Simulation summary

Within PET-OMat-S (machine-learned potential), Rb2GeCl4 (space group C2/m) is found to have a polycrystalline shear modulus in the Voigt-Reuss-Hill approximation of 8.70 GPa, a modulus of elasticity (Hill average) of 22.13 GPa, a VRH Poisson's ratio of 0.273, a speed of sound (longitudinal, polycrystalline) of 3.069 km/s, a polycrystalline shear wave velocity of 1.716 km/s and a Debye temperature from elastic wave velocities of 181.1 K.

the Nb-Co-Ni-Al compound NbCoNi2Al4 (space group P4/mmm) was studied in PET-OMat-S (machine-learned potential), where its polycrystalline shear modulus in the Voigt-Reuss-Hill approximation equals 68.47 GPa, its modulus of elasticity (Hill average) equals 177.9 GPa, its elastic stiffness c11 equals 245.6 GPa, its elastic stiffness c12 equals 91.61 GPa, its elastic stiffness c13 equals 115.7 GPa and its elastic stiffness c33 equals 193.1 GPa.